DFT results

Sr$_{2}$In$_{3}$ (Cmce) by r²SCAN -> imaginary dielectric function ε$_{2}$ (interband only) at 0.5 eV 53, imaginary dielectric function ε$_{2}$ (interband only) at 0.75 eV 49, imaginary dielectric function ε$_{2}$ (interband only) at 1 eV 28, imaginary dielectric function ε$_{2}$ (interband only) at 1.25 eV 22, imaginary dielectric function ε$_{2}$ (interband only) at 1.5 eV 23, imaginary dielectric function ε$_{2}$ (interband only) at 2 eV 18
La2Cu3Al5 (Ibam) by r²SCAN -> imaginary dielectric function ε$_{2}$ (interband only) at 0.5 eV 59, imaginary dielectric function ε$_{2}$ (interband only) at 0.75 eV 32, imaginary dielectric function ε$_{2}$ (interband only) at 1 eV 24, imaginary dielectric function ε$_{2}$ (interband only) at 1.25 eV 19, imaginary dielectric function ε$_{2}$ (interband only) at 1.5 eV 15, imaginary dielectric function ε$_{2}$ (interband only) at 2 eV 18